Formula & Space group & System & Functional & Calculated bandgap [eV] \\
\hline
La3Y3Zn3AlTl2 & Imm2 & - & vdW-DF & 0.0 \\
CsClF6 & R-3m & +2% strain along the [11-20] axis, no transverse cell relaxation & DFT-r2SCAN & 3.5 \\
SrMgZnGa2 & I-4m2 & at 3 GPa & DFT-HSE06 & 0.0 \\
Y2ScRh3Ni6 & C2/m & - & DFT-r2SCAN & 0.0 \\
PbPtS3Te & P3m1 & - & DFT (LDA) & 0.0 \\
Ir7In & Fm-3m & - & LDA (VWN) & 0.0 \\
NbMo & Amm2 & - & WC & 0.0 \\
SrCaY2Au4Zn4 & C2/m & -2.4% biaxial strain in the (001) plane & HISS & 0.0 \\
Y2Co2RhGe & C2/m & - & DFT-PBEsol & 0.0 \\
CsLuTeSe & R3m & - & r2SCAN+D3(BJ)-ATM & 1.7 \\
HgSiAsH & P3m1 & - & DFT-HSE06 & 1.9 \\
Ag2ZrSeTe2 & Cmc21 & - & DFT-HSE06 & 0.6 \\